[DFT (LDA)] Sr4Zr3O10 (I4/mmm), +3% uniaxial strain along [100]: calculated band-gap energy = 3.08 eV